At the r²SCAN+rVV10 level, NbNa<sub>3</sub>Se<sub>4</sub> (space group P-43m) shows a VB1–VB2 splitting of 0.00 eV.
At the r²SCAN+rVV10 level, NaKS<sub>2</sub> (space group P-62m) shows a VB1–VB2 splitting of 0.00 eV.
At the r2SCAN meta-GGA level, BaCs<sub>2</sub>P<sub>4</sub>O<sub>12</sub> (space group I-4) shows a VB1–VB2 splitting of 0.00 eV.
At the r²SCAN+rVV10 level, C14H15N5S2 (space group P-1) shows a VB1–VB2 splitting of 0.00 eV.
According to r²SCAN+rVV10, orthorhombic Ba$_{3}$ThS$_{7}$ (space group Imm2) has a VB1–VB2 splitting of 0.09 eV.
According to r2SCAN meta-GGA, CaBeAsH (space group R-3m) has a VB1–VB2 splitting of 0.00 eV.
According to r²SCAN+rVV10, Al2Se5 (space group I4/m) has a VB1–VB2 splitting of 0.13 eV.
At the r2SCAN meta-GGA level, AgP<sub>4</sub>N<sub>7</sub> (space group Pmn2<sub>1</sub>) shows a VB1–VB2 splitting of 0.00 eV.
According to r2SCAN meta-GGA, V<sub>2</sub>SnBaO<sub>8</sub> (space group C2/m) has a VB1–VB2 splitting of 0.09 eV.
At the r2SCAN meta-GGA level, orthorhombic Na$_{2}$ScF$_{5}$ (space group Cmcm) shows a VB1–VB2 splitting of 0.00 eV.
According to r2SCAN meta-GGA, Tl<sub>3</sub>AgSe<sub>2</sub>O<sub>8</sub> (space group P-3m1) has a VB1–VB2 splitting of 0.00 eV.
At the r2SCAN meta-GGA level, Sn<sub>2</sub>PaK<sub>3</sub>O<sub>6</sub> (space group P-3m1) shows a VB1–VB2 splitting of 0.97 eV.